Calculated properties

crystal  system  theory  remark  shortest Si–Si bond length [Å]  length of the longest silicon–silicon bond [Å]  Si(surface)-Cl(adsorbate) bond distance [Å]
Cl–Si(100)(2×1) with one Si–Cl bond per dimer atom  surface Si atom (bonded to 3 Si, and to Cl of the adsorbate; 3.1 Å below the adsorbate-free surface's top heavy atom) beside reacted ClF3 (split into Cl (on Si) and 3 × F (on Si)), coverage = 0.85/nm2  r²SCAN+rVV10  other products may be lower  2.34  2.42  2.09